Calculated properties

Crystal  Symmetry  Case  Method  Remark  Result
A-type La2O3  -  substitutional Cu on the La site, charge +2, spin 1, about C1 symmetry, nucleus: La with 7 O at 2.29 to 2.69 Å, 2.67 Å from the atom with the most spin  PBEsol on HSE06 geometries  a lower, rearranged state exists  Voronoi atomic spin population ρ 0.013 electrons
Si(100)-(2×1), with one H on each dimer atom  -  C atom (in C5H5Mn; bonded to H, 2 C and Mn; one of 5 alike) of the adsorbed product of the step Si-H* + MnCp2 → Si-Mn(C5H5)* + CpH, coverage 0.85 per nm²  r²SCAN+rVV10  the product may have lower forms  C–H bond length 1.08 Å; interatomic distance between bonded C atoms 1.42 Å; C–Mn bond length 2.31 Å; z − z(top heavy atom of the adsorbate-free surface) 3.9 Å
amorphous Ga-Zn oxide (Ga:Zn = 1:5)  -  H on metal at an O vacancy holding two H (charge 0)  LAK on r²SCAN geometries  such values missed their lab check, which had only other elements; a learned potential made the glass; most sites include a lasting rearrangement of the glass  mean absolute value of C_Q(H-2) over the 4 sites bonded to 3 Zn 0.049 MHz
aqueous cleavage of the Si-O bond of Si(OH)3-OSO2OH (a cluster model of SiO2 in sulfuric acid) by HO2⁻ (keeping its O-O bond)  -  3 additional explicit water molecules, 1 M etchant, associative mechanism  ωB97M-V/C-PCM//B3LYP-D4  this method missed its lab check; the change with temperature is unreliable  log10 of the per-bond transition state theory rate in s⁻¹ at 80 °C in 1 M etchant 4.0
bare α-Al2O3(0001)  -  etch step PF3(g) → F (on 1 Al) + PF2 (on 1 Al and 1 O), with the surface's Al-O parted (PF3 breaking its P-F bond), 1.37 nm² cell  r²SCAN+rVV10  -  scissile F–P bond length in the transition structure 1.86 Å
non-crystalline In–Ga–Zn oxide with [In]:[Ga]:[Zn] = 1:3:6  -  O atom (bonded to 1 Ga and 3 Zn at 1.85 to 2.06 Å), defect-free quenched configuration #8  r²SCAN with semicore states  such values missed their lab check; a learned potential made the glass  oxygen-17 quadrupolar coupling C_Q -3.85 MHz
reaction Ru(PhEt)(chd)* → Ru(chd)* + PhEt* on Ru(0001) precovered with 7.5 O per nm²  -  1.59 nm² cell, PhEt: ethylbenzene, chd: 1,3-cyclohexadiene  rev-vdW-DF2  -  Ru-C bond length in the transition state (breaking bond) 2.17 Å; rigid-slab imaginary frequency at the first-order saddle point, given as a positive number 114 1/cm; net Bader charge of the adsorbate at the transition state 0.58 e; zero-point vibrational energy correction to the forward reaction barrier 0.04 eV
N interstitial near the amorphous Al2O3/amorphous InGa3Zn2O8 interface  -  0.7 Å into the amorphous InGa3Zn2O8 from interface 2, bonded to 1 In + 2 O at charge +3, bonded to 1 Ga + 1 O + 2 Zn at charge -1, Fermi level at the VBM of amorphous InGa3Zn2O8, against N2 molecules  DFT (r2SCAN)  one site in one model; not checked against measurements  defect formation energy in charge state 0 2.99 eV; defect formation energy in charge state -1 5.27 eV
non-crystalline In–Ga–Zn oxide with [In]:[Ga]:[Zn] = 1:1:2  -  O atom (neighbours Ga at 1.94 Å (which has 4 O), In at 2.10 Å (5 O), In at 2.16 Å (6 O); 1.68 Å from the defect) at an O vacancy (charge +2; the missing O was bonded to 4 In; nearest metals In at 2.3 Å, In at 2.4 Å, In at 2.4 Å, Zn at 2.8 Å and In at 3.3 Å), broadening = 1 eV, energy calibrated to expt. ZnO peak  r²SCAN with a full core hole  such values missed their lab check; a learned potential made the glass; includes a lasting rearrangement of the glass  onset energy of the oxygen K-edge NEXAFS spectrum at the 0.25 Mb level 531.57 eV; E_centroid (O K-edge XAS, 528–548 eV) 538.55 eV; energy position of peak 1 of 3 in the O K-edge X-ray absorption near-edge structure 533.2 eV; energy position of oxygen K-edge XANES peak 2 of 3 538.2 eV; E_peak (O K-edge absorption, peak 3 of 3) 545.8 eV
amorphous Ga-Zn oxide (Ga:Zn = 1:2)  -  O atom (neighbours Ga at 1.82 Å (which has 4 O), Zn at 1.92 Å (4 O), Zn at 1.93 Å (4 O); 2.99 Å from the defect) at an O vacancy (charge 0; the missing O was bonded to 4 Zn; nearest metals Zn at 1.5 Å, Zn at 1.5 Å, Zn at 1.8 Å, Ga at 2.9 Å and Zn at 3.0 Å)  r²SCAN with half a core hole  such values missed their lab check; a learned potential made the glass  chemical shift of the O K absorption edge onset vs. the same atom with the defect absent -0.47 eV; O K-edge XAS centroid shift vs. the same atom in the defect-free structure 0.04 eV
O2(a) → 2 O(a) over Rh(211) predosed with O to 7.5 atoms/nm²  -  A = 1.07 nm²  harmonic transition-state theory on optB88-vdW//rev-vdW-DF2  the same calculation in rev-vdW-DF2 missed its lab check on clean surfaces' barriers; the layer rearranges into a higher form than its reference, and a lower one may exist; any barrier to entering the layer is left out; no saddle, as the path falls straight to the products  log₁₀ of the reaction probability per gas-surface collision at 300 °C, without blocking by the layer 0.0
zinc-blende InP  F-43m  Be on In's site next to S on P's site, charge 0, C3v symmetry, atom: the defect's Be, with 3 P and 1 S as neighbours  DFT (r2SCAN)  -  ωE (stiffest axis, all other atoms clamped) 439 1/cm; second-highest vibrational wavenumber from the single-atom partial Hessian (all other atoms frozen) 439 1/cm; ν̃_E (softest axis, all other atoms fixed) 276 1/cm
a-Si2N2O slab carrying 1.7 NH2, 3.4 OH and 3.4 NH per nm² of surface  -  etch step (*N)(*O)2SiF + H2O(g) → (*O)2SiF(OH) + *NH (H2O breaking the Si-N back bond), reacting Si with initial Si–F 1.59 Å, Si–O 1.62 and 1.62 Å and Si–N 1.70 Å, 1.70 Å bond cleaved, 1.18 nm² supercell  RPBE//r²SCAN+rVV10  not checked against measurements; its edge-sharing tetrahedra may be unusually reactive; one patch of a glass that a learned potential made; one site of one small amorphous model; the path runs on past a lower adduct; the surface is metastable, as it has a lower form  product energy relative to the separated reactants 0.32 eV
hydroxylated monoclinic HfO2(-111) with terminal and bridging OH densities of 2.3 and 2.3 nm⁻² respectively  -  band of the bend of OH bonded to two Hf (the 2nd highest in wavenumber of 4 such; one mode per cell) at the reacting site before the step O-H* + O-MoO2Cl* → (O)2MoO2* + HCl (earlier: MoO2Cl2 binds at O-H and loses Cl as HCl), simulation cell of 1.3 nm²  r²SCAN+rVV10  not checked against measurements; other bonds also changed, which the equation doesn't show  out-of-plane IR intensity per cell 10 km/mol
low-cristobalite SiO2(101) with 4.9 OCH3 per square nanometre  -  etch step (*O)3Si(OCH3) + HF(g) + NH3(g) → (*O)3SiF + CH3OH(g) + NH3(g) (HF replacing OCH3, with NH3 as the proton's relay), in-plane cell area of 1.63 nm²  r²SCAN+rVV10  -  length of the newly formed Si–F bond in the product 1.58 Å
non-crystalline In–Ga–Zn oxide with [In]:[Ga]:[Zn] = 2:3:1  -  O atom (of a hydroxyl; neighbours Zn at 2.02 Å (which has 4 O), In at 2.19 Å (6 O), In at 2.25 Å (6 O); H at 1.017 Å; 1.02 Å from the defect) at interstitial H (charge +1; as a hydroxyl; nearest metals Ga at 2.5 Å, In at 2.6 Å, Zn at 2.7 Å, In at 2.8 Å and Ga at 2.8 Å)  r²SCAN with half a core hole  such values missed their lab check; a learned potential made the glass  chemical shift of the O K absorption edge onset vs. the same atom with the defect absent 1.64 eV; O K-edge XAS centroid shift vs. the same atom in the defect-free structure 1.81 eV
gaseous MoS3  -  name: molybdenum trisulfide  G0W0@ωB97X-D3(BJ)//ωB97X-D3(BJ)  not checked against measurements  binding energy of occupied level 7 counted down from the HOMO, degenerate levels counted once 20.6 eV; binding energy of occupied level 8 counted down from the HOMO, degenerate levels counted once 21.0 eV
Al3InAs4  P-43m, cubic  substitutional Y on the Al site, ordered alloy  hybrid DFT (HSE06)  -  Y–As nearest-neighbour bond length for charge 0 2.74 Å; off-centre displacement of the Y atom at charge 0 0.03 Å
2H-MoSe2 (P63/mmc) with C on 2.08% of the Se sites (6.7×10²⁰ cm⁻³)  -  bulk layered crystal, periodic array of neutral dopants, at the undoped r2SCAN+rVV10 lattice  r²SCAN+rVV10  not checked against measurements  mean Δa/a0 (free cell) -0.104 %; lattice strain Δc/c₀ at zero stress -0.117 %; stress-free strain perpendicular to c -0.098 %; Δa/a per unit doping concentration -1.55 Å^3; theoretical Eg(strained) − Eg(unstrained) for the dopant-induced lattice strain alone -0.004 eV
non-crystalline In–Ga–Zn oxide with [In]:[Ga]:[Zn] = 10:1:1  -  O atom (bonded to 2 In and 1 Ga at 1.83 to 2.20 Å), defect-free quenched configuration #5  r²SCAN with semicore states  such values missed their lab check; a learned potential made the glass  oxygen-17 quadrupolar coupling C_Q 4.20 MHz
Ti  P63/mmc  Au on Ti's site at the I2 stacking fault on (0001)  DFT (r2SCAN)  this method probably overstates the magnetism  dNN(Au), site closest to fault plane 2.902 Å; Au nearest-neighbour distance far from the fault plane 2.873 Å; ΔV_rel at a site remote from the fault plane -1.8 Å^3
one Au adatom on strained W(110) (εxx = εyy = +1.5%)  -  -  RPBE  not checked against measurements  adatom migration barrier for hopping in the most favorable direction 0.189 eV
monoclinic ZrO2  -  substitutional Mn on the Zr site, charge +2, spin 1/2, about C1 symmetry, nucleus: Zr with 7 O at 2.03 to 2.33 Å, 3.94 Å from the atom with the most spin  PBEsol on HSE06 geometries  the ground state is unsure; may be spin-contaminated  Voronoi atomic spin population ρ 0.018 electrons
Gd-doped polar orthorhombic Hf0.5Zr0.5O2 (Pca2₁) with Gd on 12.5% of cation sites and charge-compensating vacancies on 3.12% of O sites  -  epitaxial constraint: polar phase (001), biaxial strain 0%, orientation of lowest energy for this phase, 1 SQS, Hf14Zr14Gd4O62  DFT (r2SCAN)  not checked against measurements  energy relative to the polar o-phase (Pca2_1) film 0.0 meV per formula unit